Computed values

Task: estimate the r2SCAN meta-GGA result for Ca3Al2Si3S12 (space group Ia-3d, no. 230).
Answer: E_form -1.34 eV/atom

Task: estimate the HSE06 hybrid DFT result for Ba2DyBiO6 (space group R-3, no. 148).
Answer: E_form -2.47 eV/atom

Task: estimate the r2SCAN meta-GGA result for Mn3ScO6 (space group Ia-3, no. 206).
Answer: E_form -2.51 eV/atom

Task: estimate the r²SCANh result for SrWON2 (space group Pc, no. 7).
Answer: E_form -1.57 eV/atom

Task: estimate the r2SCAN meta-GGA result for BaThIr2Si6 (space group P4mm).
Answer: E_form -0.72 eV/atom

Task: estimate the r2SCAN meta-GGA result for RaSnF6 (space group R-3, no. 148).
Answer: E_form -3.35 eV/atom

Q: What does r²SCAN+U give for MnMo2O4 (space group Fd-3m, no. 227)?
A: The E_form is -1.98 eV/atom.

Q: What does r²SCAN+rVV10 give for Cs2AlOHF5 (space group P21/c, no. 14)?
A: The E_form is -2.96 eV/atom.